Calculated properties

## AgZn2GaSe4 (I-42m), -2.4% uniaxial strain along [110]
r²SCAN results
strain energy Es: 2.931 meV per atom
axial stress under uniaxial loading (tensile positive): -1.654 GPa

## Ti2TaNbCu8 (C2/m), +2% biaxial strain in the (010) plane, other dimensions held
PBEsol results
calculated E_gap: 0.00 eV

## Ca2MgSe3 (No. 164)
evGW0@r2SCAN results
calculated minimum direct energy gap: 4.502 eV

## ThCr2Si2-type GdIr2Si2, (001) plane strained biaxially by +2%
r²SCAN results
mean atomic volume: 17.0 Å^3/atom

## Cd5ZnSSe5 (No. 146), (0001) plane strained biaxially by +1%
HSE12s results
mean atomic volume: 27.6 Å^3/atom

## ZrTiSe3Te (No. 156)
rVV10 results
mean atomic volume: 25.8 Å^3/atom

## CdS (P63mc), at 6 GPa
PBEsol results
calculated minimum direct energy gap: 1.179 eV
experimental value: CdS (sphalerite, F-43m) at ambient pressure: band gap 2.42 eV (298 K)

## 2H-WSe2, (0001) plane strained biaxially by +4.5%
rVV10 results
strain energy Es: 50.53 meV per atom
average in-plane stress (σxx + σyy)/2 (tensile > 0): 7.851 GPa

## Cu2HgSnSe3Te (Cm)
r²SCAN results
average bond length from Se to its 4 closest atoms: 2.540 angstrom

## IrNi2Ge4 (No. 166)
HSE06 results
calculated E_gap: 0.00 eV

## Al4CoNi (No. 10)
HSE06 results
calculated E_gap: 0.00 eV

## CuAu-type AgInS2
GW (G0W0@HSE06) results
calculated minimum direct energy gap: 1.556 eV
experimental value: AgInS2 (chalcopyrite, I-42d): band gap 1.87 eV (300 K)

## Ba2GaAl (R3m)
rVV10 results
a: 4.496 angstrom
c lattice constant: 27.09 angstrom
mass density: 3.902 g/cm³
average nearest-neighbor distance ⟨dNN⟩: 3.082 angstrom

## Cd4Zn3S6Se (No. 160)
r²SCAN results
mean atomic volume: 23.2 Å^3/atom

## SrNiGe2 (No. 166)
BEEF-vdW results
average DOS within approximately ±0.2 eV of the Fermi level: 0.337 states/eV per atom
average electron speed at the Fermi level: 6.454 10⁵ m/s

## ScW2B6 (No. 191)
PBEsol results
B0: 299 GPa

## Sr2Co2OSe2F2 (No. 139), pressure: 12 GPa
HSE06 results
mean atomic volume: 13.9 Å^3/atom

## Ta4WRu (No. 123)
r²SCAN results
a: 3.203 angstrom
c lattice constant: 9.833 angstrom
mass density: 16.61 g/cm³
average nearest-neighbor distance ⟨dNN⟩: 2.767 angstrom

## LiFe2SiP (No. 107)
RPA@r2SCAN results
formation energy per atom: -0.33 eV/atom

## Cu2Si (No. 189)
r²SCAN results
mean atomic volume: 12.0 Å^3/atom

## CsKLiBi (No. 160)
r2SCAN+rVV10 results
effective mass of electrons: 0.10 mₑ

## Ba2CoGa (R3m), +0.5% uniaxial strain along [11-20]
PET-OMat-S (machine-learned potential) results
mean atomic volume: 36.3 Å^3/atom

## Fe3Co4Ge (P4/mmm)
PBEsol results
remark: without LO-TO splitting
highest optical phonon frequency at Γ: 302 1/cm

## cubic perovskite BaMoO3
LDA results
average DOS within approximately ±0.2 eV of the Fermi level: 0.381 states/eV per atom